First-principles data

When the dissociation of adsorbed CH<sub>2</sub>OH into adsorbed CHOH and H on the Al/Co-terminated CoAl(110) surface is calculated with r2SCAN+rVV10//rev-vdW-DF2 (remark: not checked against measurements; the slab's lower magnetic state isn't used), the reaction energy for separately adsorbed reactants and products is -0.28 eV.